Computed values

Al3Ga2P3Se3 (Pmm2)
functional: HSEsol
volume: 22 Å³ per atom